hydrogen–vacancy complex (one H in V_O) in low-density amorphous InGaZnO₄ with ρ = 5.53 g/cm³, site-averaged value / HISS (remark: a learned potential made the glass; not checked against measurements; some of its traps are shallow in r2SCAN, and may ionise in a larger cell) / Ec − ε(+/−): -0.20 eV / Ec − E(+1/-1), both charge states taken after any downhill hop: -0.30 eV